Simulation summary

Crystal & Symmetry & System & Functional & Defect formation enthalpy ΔH$_f$ [eV] \\
\hline
Zr$_8$CN$_7$ & P$\bar{1}$ & neutral vacant Zr site (site 2 of 4), 32-atom cell, from the pure elements & GGA-PBE & 3.05 \\